Simulation summary

We ran r2SCAN+U on YNi7O12 in Im-3 and found that its bare plasma frequency ωpl is 2.61 eV, its Fermi-surface rms average of vF is 3.93 ×10⁵ m/s, its product of resistivity and mean free path is 31.2 ×10⁻¹⁶ Ω m² and its degree of transport spin polarisation is 100 %.